Simulation summary

| crystal | symmetry | theory | remark | bulk elastic modulus [GPa] |
|---|---|---|---|---|
| orthorhombic Ta₆Cu₃Ag | Amm2 | DFT (PBEsol) | - | 194 |
| PbB2SnO6 | R-3 | MACE-MPA-0 (machine-learned potential) | - | 109 |
| orthorhombic Hf₂SiN | Immm | DFT (PBEsol) | - | 158 |
| monoclinic TaWMo₂C₄ | P2/m | PET-OMat-S (machine-learned potential) | - | 324 |
| Ta2MoPd | P4/mmm | hybrid DFT (HSE06) | - | 227 |
| RbIn2BiI6 | R3 | PET-MAD-S 1.6 (machine-learned potential) | - | 10 |
| cubic LiZrPdGa | F4̄3m | PET-OMAD-S (machine-learned potential) | - | 116 |
| trigonal SrSn₂Ge₂ | P3̄m1 | PET-OMat-S (machine-learned potential) | - | 40 |
| KNaCu2Se2 | P-3m1 | DFT (PBEsol) | - | 42 |
| tetragonal NaGaGeS₄ | I4̄ | PET-OMAD-S (machine-learned potential) | - | 24 |
| tetragonal YNi₂Ga₄ | I4/mmm | SevenNet-l3i5 (machine-learned potential) | - | 96 |
| tetragonal LaLu₂In₃ | P4/mmm | DFT (r2SCAN) | - | 61 |
| rhombohedral SrNiBr₆ | R3̄m | DFT-LDA | doubtful: it relaxed to a cell whose proportions differ from the given one's by over 8% | 29 |
| trigonal PbHgSSe | P3m1 | PET-OMat-S (machine-learned potential) | - | 40 |
| Pb3SSe2 | C2/c | DFT (PBEsol) | - | 55 |
| Al4In3Ga | P4/mmm | PET-OMat-S (machine-learned potential) | doubtful: it relaxed to a cell whose proportions differ from the given one's by over 8% | 51 |
| rhombohedral Cd₄SnTe₅ | R3̄m | DFT (PBEsol) | - | 54 |
| hexagonal SrAg₂Al₃ | P6/mmm | SG4 | - | 77 |
| CuAlTe2 | R3m | MACE-MPA-0 (machine-learned potential) | - | 47 |
| rhombohedral NaFePb₂O₆ | R3 | MACE-MPA-0 (machine-learned potential) | - | 93 |
| trigonal In₅GaP₄As₂ | P3m1 | PET-MAD-S 1.6 (machine-learned potential) | - | 63 |
| tetragonal Ta₄Nb₄Ni₃Pd | I4mm | DFT (PBEsol) | - | 208 |
| Ga4TeSeS2 | R3m | HSE06+D3(BJ) | - | 38 |
| Hg4S3Te | Pmn21 | PET-OMat-S (machine-learned potential) | - | 44 |